HSEsol predicts that a nanosheet of Br₂CoCrS₂ has a largest spin moment on one atom of 2.729 μB.